{"compound": "ordered Hg0.2Cd0.8Te", "space_group": "Cm", "system": "at the lattice parameters of HgZn4Te5", "method": "PBEsol", "mean electron mass [m_e]": 0.05}